Q: What does r²SCAN+rVV10 give for GdHIBr (space group P6_3mc)?
A: The ΔE to next VB (same spin) is 0.02 eV.

Task: estimate the r2SCAN meta-GGA result for In2(HPO3)3 (space group P63/m).
Answer: DOS effective mass md* of the conduction band 0.99 m₀, effective DOS Nc (T = 300 K) 2.5e+19 per cm³, ΔE to next CB 0.66 eV, effective mass of holes 29 m₀, valence-band density-of-states effective mass 34 m₀ and Nv at 300 K 5e+21 per cm³

Q: What does r²SCAN+rVV10 give for UIn2I8 (space group C2/m)?
A: The average volume per atom is 46.9 Å³/atom.

Q: What does r2SCAN meta-GGA give for GaAg4 (space group Fdd2)?
A: The mean atoms-in-molecules (AIM) basin volume for Ag is 17.5 Å^3 and the mean atoms-in-molecules (AIM) basin volume for Ga is 15.5 Å^3.

Task: estimate the r2SCAN meta-GGA result for La3RuSn (space group Pm).
Answer: average volume per atom 30.6 Å³/atom

Q: What does r²SCAN shifted to the HSE06 gap give for SnMgRb2F6 (space group Fm-3m)?
A: The photon energy at which the direct absorption coefficient reaches 10 μm⁻¹ is 5.63 eV, the α at 589 nm (direct transitions only) is 0.00 per μm and the ideal PCE at 0.5 μm absorber thickness (direct transitions only) is 0.0 %.

Task: estimate the r2SCAN meta-GGA result for BaCu2Sn2 (space group I4/mmm).
Answer: barium 5d density of states at the Fermi energy per eV per barium atom 0.45, copper 3d density of states at the Fermi energy per eV per copper atom 0.11, tin 5s density of states at the Fermi energy per eV per tin atom 0.042 and tin 5p density of states at the Fermi energy per eV per tin atom 0.48

Task: estimate the r2SCAN meta-GGA result for RhNi5Sc6 (space group Cmmm) (remark: metallic, and in good metals electrons carry most of the heat).
Answer: bulk-to-shear modulus ratio 2.47, longitudinal sound velocity vL 5.66 km s⁻¹, S-wave velocity VS 2.90 km s⁻¹, mean sound speed 3.25 km s⁻¹, θD 386 K and glass limit of κ_lat 1.0 W/mK

Task: estimate the r²SCAN+rVV10 shifted to the HSE06 gap result for ordered Hg0.5Zn0.5Te (space group I-42d).
Answer: calculated E_onset − Eg 0.06 eV, photon energy at which the direct absorption coefficient reaches 10 μm⁻¹ 2.31 eV, α at 589 nm (direct transitions only) 7.7 per μm and ideal PCE at 0.5 μm absorber thickness (direct transitions only) 30.0 %

Task: estimate the r2SCAN meta-GGA result for Ag2YbSi2 (space group I4/mmm).
Answer: imaginary part of the interband dielectric function at 3 eV 9.9 and imaginary part of the interband dielectric function at 5 eV 8.2

Q: What does r2SCAN meta-GGA give for BiTi3 (space group Pm-3n)?
A: The reflectance dip wavelength is 410 nm and the reflectivity at the bottom of the spectral dip is 41 %.

Task: estimate the r2SCAN meta-GGA result for Zr2FeAg (space group P4/mmm).
Answer: bulk resistivity times mean free path along the axis where the product is largest 16.3 ×10⁻¹⁶ Ω m²